[GGA-PBEsol] monoclinic WHfRbCsB2O9 [No. 4], compare: mixture: GGA-PBEsol atomic volume = 18.31 Å^3/atom, E_f (PBEsol) = -2.566 eV/atom
[GGA-PBEsol] triclinic In6SnO14H7 [No. 1], compare: mixture: GGA-PBEsol atomic volume = 10.08 Å^3/atom, E_f (PBEsol) = -1.453 eV/atom